Formula & Case & Functional & Remark & f component of the site's PAW-sphere spin magnetisation [electrons] \\
\hline
monoclinic O$_{2}$Zr & carbon–vacancy defect pair (C$_{O}$–V$_{O}$), charge +1, spin 1/2, on the O site with 4 Zr at a mean 2.21 Å and the O site with 3 Zr at a mean 2.09 Å, about C1 symmetry, nucleus: Zr with 6 O at 2.07 to 2.24 Å and 1 C at 2.38 Å, 2.38 Å from the atom with the most spin & HSE06 hybrid DFT & this charge is never the stable one & 0.002 \\
β-N$_{4}$Si$_{3}$ & substitutional antimony impurity at the nitrogen site, charge -1, spin 1/2, on the N site with 3 Si at a mean 1.74 Å, about Cs symmetry, nucleus: Sb with 3 Si at 2.36 to 2.39 Å, part of the defect, 2.36 Å from the atom with the most spin & HSE06 hybrid DFT & this charge is never the stable one & 0.001 \\